Crystal  Space group  Method  Remark  Energy of mixing from RhO2 and IrO2 in the P42/mnm structure [meV/atom]
orthorhombic IrRhO4  #65  DFT-LDA  doubtful: it includes the strain energy of another functional's geometry  -23.59